| Crystal | System | Functional | Remark | Result |
|---|---|---|---|---|
| bare TiN(100) surface | HfCl4 adsorbed on a full inhibitor layer of trimethoxy(propyl)silane (bound by Si(nPr)(OMe)3 → SiC5H13O2* + CH3O*; 1.7 per nm²), surface cell area 1.78 nm² | transition-state theory on r2SCAN+rVV10 | not checked against measurements; its electronic state is in doubt; with estimated vibrations | k_B T² d ln k_des/dT for molecular desorption at 250 °C 0.43 eV; log10(A_des / s⁻¹) for molecular desorption at 250 °C 16.5; common logarithm of k_des in s⁻¹ for the molecularly adsorbed species leaving intact at 150 °C 11.3; common logarithm of k_des in s⁻¹ for the molecularly adsorbed species leaving intact at 250 °C 12.3; common logarithm of k_des in s⁻¹ for the molecularly adsorbed species leaving intact at 350 °C 12.9 |
| bare tungsten(110) | tetrakis(dimethylamido)hafnium adsorbed on a full inhibitor layer of trimethoxy(phenyl)silane (bound by SiPh(OMe)3 → SiC9H13O3* + ½ H2; 1.3 per nm²), less one molecule per cell,, surface cell area 1.48 nm² | transition-state theory on rev-vdW-DF2//r2SCAN+rVV10 | not checked against measurements; with estimated vibrations | k_B T² d ln k_des/dT for molecular desorption at 250 °C 2.43 eV; common logarithm of k_des in s⁻¹ for the molecularly adsorbed species leaving intact at 150 °C -5.3; common logarithm of k_des in s⁻¹ for the molecularly adsorbed species leaving intact at 250 °C 0.3; common logarithm of k_des in s⁻¹ for the molecularly adsorbed species leaving intact at 350 °C 4.0 |
| amorphous SiO2 with 4.1 OH/nm² | (cyclopentadienyl)tris(dimethylamido)hafnium adsorbed, surface cell area 1.45 nm² | transition-state theory on ωB97M-V//r2SCAN+rVV10 | not checked against measurements; one patch of a glass that a learned potential made; the slab has a lower form | k_B T² d ln k_des/dT for molecular desorption at 250 °C 1.23 eV; common logarithm of k_des in s⁻¹ for the molecularly adsorbed species leaving intact at 150 °C 6.0; common logarithm of k_des in s⁻¹ for the molecularly adsorbed species leaving intact at 250 °C 8.8; common logarithm of k_des in s⁻¹ for the molecularly adsorbed species leaving intact at 350 °C 10.7; common logarithm of k_des in s⁻¹ for the molecularly adsorbed species leaving intact at 450 °C 12.0 |
| Ru(0001)-(2×2)-O (0.25 ML, hcp sites) | tricarbonyl(2,3-dimethylbutadiene)ruthenium adsorbed, surface cell area 1.01 nm² | transition-state theory on optB88-vdW//r2SCAN+rVV10 | not checked against measurements | k_B T² d ln k_des/dT for molecular desorption at 250 °C 2.79 eV; common logarithm of k_des in s⁻¹ for the molecularly adsorbed species leaving intact at 150 °C -11.5; common logarithm of k_des in s⁻¹ for the molecularly adsorbed species leaving intact at 250 °C -5.1; common logarithm of k_des in s⁻¹ for the molecularly adsorbed species leaving intact at 350 °C -0.8; common logarithm of k_des in s⁻¹ for the molecularly adsorbed species leaving intact at 450 °C 2.3 |
| amorphous Si3N4, surface groups: 4.3 NH2/nm² + 4.3 NH/nm² | HfI4 adsorbed on a full inhibitor layer of acetylacetone (enol) (bound by Hacac + NH2* → C5H7O2* + NH3; 3.4 per nm²), surface cell area 1.16 nm² | transition-state theory on optB88-vdW//r2SCAN+rVV10 | not checked against measurements; one patch of a glass that a learned potential made; the slab has a lower form; with estimated vibrations | k_B T² d ln k_des/dT for molecular desorption at 250 °C 1.50 eV; common logarithm of k_des in s⁻¹ for the molecularly adsorbed species leaving intact at 150 °C 1.9; common logarithm of k_des in s⁻¹ for the molecularly adsorbed species leaving intact at 250 °C 5.4; common logarithm of k_des in s⁻¹ for the molecularly adsorbed species leaving intact at 350 °C 7.7 |
| amorphous HfO2 with 6.7 OH/nm² | trichloro(cyclopentadienyl)hafnium adsorbed on a full inhibitor layer of bis(dimethylamino)dimethylsilane (bound by SiMe2(NMe2)2 + H* → SiC4H12N* + C2H7N; 1.7 per nm²), less one molecule per cell,, surface cell area 1.19 nm² | transition-state theory on HSE06-D3(BJ)//r2SCAN+rVV10 | not checked against measurements; one patch of a glass that a learned potential made; with estimated vibrations | k_B T² d ln k_des/dT for molecular desorption at 250 °C 1.56 eV; common logarithm of k_des in s⁻¹ for the molecularly adsorbed species leaving intact at 150 °C 1.2; common logarithm of k_des in s⁻¹ for the molecularly adsorbed species leaving intact at 250 °C 4.8; common logarithm of k_des in s⁻¹ for the molecularly adsorbed species leaving intact at 350 °C 7.2 |
| amorphous Al2O3 with 7.2 OH/nm² | H2O adsorbed on a full inhibitor layer of butylphosphonic acid (bound by BuPO3H2 + OH* → PC4H10O3* + H2O; 5.4 per nm²), surface cell area 1.11 nm² | transition-state theory on r2SCAN+rVV10 | this method missed its lab check on layers' densities and losses; one patch of a glass that a learned potential made; the reference surface relaxed to a lower form; the slab has a lower form | k_B T² d ln k_des/dT for molecular desorption at 250 °C 0.40 eV; log10(A_des / s⁻¹) for molecular desorption at 250 °C 15.8; common logarithm of k_des in s⁻¹ for the molecularly adsorbed species leaving intact at 150 °C 11.1; common logarithm of k_des in s⁻¹ for the molecularly adsorbed species leaving intact at 250 °C 12.0; common logarithm of k_des in s⁻¹ for the molecularly adsorbed species leaving intact at 350 °C 12.6; common logarithm of k_des in s⁻¹ for the molecularly adsorbed species leaving intact at 450 °C 13.0 |
| hydroxylated monoclinic ZrO2(-111), with 4.5 bridging OH per nm² | tetrakis(dimethylamido)zirconium adsorbed on a full inhibitor layer of bis(dimethylamino)dimethylsilane (bound by SiMe2(NMe2)2 + H* → SiC4H12N* + C2H7N; 2.3 per nm²), less one molecule per cell,, 1.33 nm² cell | transition-state theory on optB88-vdW//r2SCAN+rVV10 | not checked against measurements; with estimated vibrations | k_B T² d ln k_des/dT for molecular desorption at 250 °C 1.97 eV; common logarithm of k_des in s⁻¹ for the molecularly adsorbed species leaving intact at 150 °C 1.8; common logarithm of k_des in s⁻¹ for the molecularly adsorbed species leaving intact at 250 °C 6.3; common logarithm of k_des in s⁻¹ for the molecularly adsorbed species leaving intact at 350 °C 9.3 |